Simulation summary

When NdGaC (C2/m) is calculated with linear response in r2SCAN, the electron-phonon interaction constant λ is 0.23.
We ran linear response in r2SCAN on Y4ZnS3 (I4/mmm) and found that its electron-phonon interaction constant λ is 0.18.
We ran linear response in r2SCAN on Cs6KPt (C2/c) and found that its electron-phonon interaction constant λ is 0.15.
When ScZrN2 (R-3m) (spin-orbit: if heavy) is calculated with linear response in r2SCAN, the electron-phonon interaction constant λ is 0.54.
When NiZnGa (P42/mmc) is calculated with linear response in PBEsol, the electron-phonon interaction constant λ is 0.26.
We ran linear response in r2SCAN on Hf2ZrO (Cc) and found that its electron-phonon interaction constant λ is 0.20.
We ran linear response in r2SCAN on Nb2S (P4/nmm) and found that its electron-phonon interaction constant λ is 0.91.
We ran linear response in r2SCAN on HfZrO (P2_1/c) and found that its electron-phonon interaction constant λ is 0.25.
When Sc5As2Se4 (C2/m) is calculated with linear response in r2SCAN, the electron-phonon interaction constant λ is 0.18.
When LaRhGa4Ge2 (R-3m) (spin-orbit: if heavy) is calculated with linear response in r2SCAN, the electron-phonon interaction constant λ is 0.51.
We ran linear response in r2SCAN on CaF2-type cobalt disilicide (spin-orbit: if heavy) and found that its electron-phonon interaction constant λ is 0.39.
When Sc8C2N3 (C2/m) is calculated with linear response in PBEsol, the electron-phonon interaction constant λ is 0.14.
When LiCa3Ni (P2_1/m) is calculated with linear response in r2SCAN, the electron-phonon interaction constant λ is 0.18.
We ran linear response in r2SCAN on ZrGe (Pnma) and found that its electron-phonon interaction constant λ is 0.13.
We ran linear response in PBEsol on ScZrRu2 (Fm-3m) and found that its electron-phonon interaction constant λ is 0.13.
We ran linear response in PBEsol on Sc4Mg3Cu (P4/mmm) and found that its electron-phonon interaction constant λ is 0.41.
We ran linear response in r2SCAN on Zr8N5 (R-3m) and found that its electron-phonon interaction constant λ is 0.64.
We ran linear response in r2SCAN on Sc6Se2S (P2_1/c) and found that its electron-phonon interaction constant λ is 0.35.
We ran linear response in PBEsol on Zr4Zn2O (C2/m) and found that its electron-phonon interaction constant λ is 0.75.
When Mo5B6 (Cmmm) is calculated with linear response in r2SCAN, the electron-phonon interaction constant λ is 0.73.
When Al8BC5 (Cm) is calculated with linear response in r2SCAN, the electron-phonon interaction constant λ is 0.34.
When Ti2GeC MAX phase (P63/mmc) is calculated with linear response in PBEsol, the electron-phonon interaction constant λ is 0.33.
We ran linear response in r2SCAN on Zr3Ru (P4/mmm) and found that its electron-phonon interaction constant λ is 0.59.
When Ti4ZnGa5 (P4/m) (spin-orbit: if heavy) is calculated with linear response in r2SCAN, the electron-phonon interaction constant λ is 0.26.
When Ti2Ga3Al (I-4m2) (spin-orbit: if heavy) is calculated with linear response in r2SCAN, the electron-phonon interaction constant λ is 0.181.
We ran linear response in r2SCAN on SrLa5In6 (Immm) and found that its electron-phonon interaction constant λ is 0.45.
We ran linear response in r2SCAN on HfW7 (P4/mmm) and found that its electron-phonon interaction constant λ is 0.20.
We ran linear response in PBEsol on AsTe2Se6 (C2/m) and found that its electron-phonon interaction constant λ is 0.57.
We ran linear response in PBEsol on V5C2 (P-1) and found that its electron-phonon interaction constant λ is 0.37.
When Mg2ScO3 (Immm) is calculated with linear response in PBEsol, the electron-phonon interaction constant λ is 0.25.
We ran linear response in r2SCAN on Y3NiAl3Ge2 (P-62m) and found that its electron-phonon interaction constant λ is 0.40.
When LaRhCd3 (Pnma) (spin-orbit: if heavy) is calculated with linear response in r2SCAN, the electron-phonon interaction constant λ is 0.64.